First-principles data

Calculations on Ta6C5 (space group C2/m) with r2SCAN meta-GGA yield a mean atoms-in-molecules (AIM) charge on Ta of 1.69 e and a mean atoms-in-molecules (AIM) charge on C of -2.02 e.
Calculations on Ni3PtSi4 (space group P21/m) with r2SCAN meta-GGA yield a stiffness matrix element C44 of 105 GPa, a stiffness matrix element C55 of 132 GPa, a stiffness matrix element C66 of 118 GPa, a stiffness matrix element C15 of -3.8 GPa, a stiffness matrix element C25 of -2.6 GPa and a stiffness matrix element C35 of -3.6 GPa.
Calculations on Hf2ZrSb (space group Cmcm) with r2SCAN meta-GGA yield a L* value of 78, an a* (CIELAB colour) of 2, a color parameter b* of 5 and a C* (CIELAB color) of 5.
Calculations on La4ThP5 (space group I4/m) with r2SCAN+rVV10 yield a spectral reflectance R(λ) at 450 nm of 30 %, a spectral reflectance R(λ) at 550 nm of 32 %, a spectral reflectance R(λ) at 633 nm of 34 % and a spectral reflectance R(λ) at 650 nm of 34 %.
With r2SCAN+rVV10, we obtain for K2Sc2ZrS6 (space group C2/m) an average volume per atom of 24.4 Å^3/atom.
With r2SCAN meta-GGA, we obtain for Ti2NiIr2CuGa2 (space group P-4m2) a minimum iridium–gallium bond distance d_min of 2.61 Å, a minimum nickel–gallium bond distance d_min of 2.61 Å, a minimum titanium–iridium bond distance d_min of 2.61 Å, a minimum titanium–nickel bond distance d_min of 2.61 Å and a minimum copper–gallium bond distance d_min of 2.62 Å.
Calculations on BaAg2VSe3S (space group P1) with r2SCAN+rVV10 yield a ratio of bulk to shear moduli (K/G) of 2.74, a longitudinal sound velocity of 3.32 km s⁻¹, a transverse elastic wave velocity v_t of 1.64 km s⁻¹, a v_m of 1.84 km s⁻¹, a Debye temperature θ_D of 187 K and a minimum lattice contribution to the thermal conductivity of 0.43 W/m-K.
Calculations on RbKSiTe3 (space group P-1) with r2SCAN+rVV10 yield an electric field gradient (EFG) V_zz at rubidium nuclei of -2.89 ×10²¹ V/m², a Rb-site field-gradient asymmetry parameter of 0.99, a magnitude of C_Q(Rb) of 9.33 MHz, a highest zero-field quadrupole resonance frequency of the Rb nuclei of 5.38 MHz, an electric field gradient (EFG) V_zz at potassium nuclei of 0.66 ×10²¹ V/m² and a K-site field-gradient asymmetry parameter of 0.68.